Calculated properties

crystal	symmetry	system	theory	remark	result
diamond cubic elemental silicon	-	(Zn_{Si} + O_{i}) complex, charge -1, spin 1/2, about Cs symmetry, nucleus: Si with 4 Si at 2.35 to 2.36 Å, 7.27 Å from the atom with the most spin	PBEsol on HSE06 geometries	-	∫(ρ↑ − ρ↓) dV over the atom's Voronoi cell 0.033 electrons
ZrO2 (zirconium(IV) oxide)	Pca21, no. 29	point defect B_{i}, atoms exchanged with reservoirs of the pure elements	hybrid DFT (HSE06)	a lower state may be missing; not checked against measurements	formation energy with the Fermi level at midgap -0.34 eV; energetically most favorable charge state, Fermi level halfway between VBM and CBM 3 e; E_form at the VBM (q = +3) -8.63 eV; E_form at the VBM (q = -1) 8.09 eV
Pca2_1 Hf0.5Zr0.5O2 (011) slab in vacuum (8 cation layers)	-	polar axis c, Hf and Zr in alternate planes, at +1.5% biaxial strain, bare, faces named by its polarization as cut	r2SCAN+rVV10	not checked against measurements; the film left that phase as it relaxed, and what it became depends on the search	mean metal–ligand bond distance ⟨d⟩ in metal layer 1 numbered from the positive polar face 2.115 Å; mean metal–ligand bond distance ⟨d⟩ in metal layer 2 numbered from the positive polar face 2.138 Å; mean metal–ligand bond distance ⟨d⟩ in metal layer 3 numbered from the positive polar face 2.115 Å; mean metal–ligand bond distance ⟨d⟩ in metal layer 4 numbered from the positive polar face 2.123 Å; mean metal–ligand bond distance ⟨d⟩ in metal layer 5 numbered from the positive polar face 2.123 Å; mean metal–ligand bond distance ⟨d⟩ in metal layer 6 numbered from the positive polar face 2.115 Å
amorphous HfO2 with a surface OH density of 6.7 nm⁻²	-	C atom (bonded to 3 H and C; one of 3 alike) of intact adsorbed AlEt3, at a coverage of 0.84/nm²	HSE06 ΔSCF on r2SCAN+rVV10 geometries	not checked against measurements; one small patch, and a learned potential made the glass	C 1s CLS (zero at C attached to 3 H and C in gas-phase AlEt3) -1.62 eV